{"compound": "BF3 adsorbed on amorphous HfO2 with 6.7 F per nm²", "system": "coverage 0.84 per nm², intact", "method": "r2SCAN+rVV10", "remark": "one small patch, and a learned potential made the glass; the surface is metastable, as it has a lower form", "min. d(F–Hf), adsorbate F to surface Hf [angstrom]": 2.23, "min. d(B–O), adsorbate B to surface O [angstrom]": 1.46, "largest adsorption-induced change in B-F bond length [angstrom]": 0.169}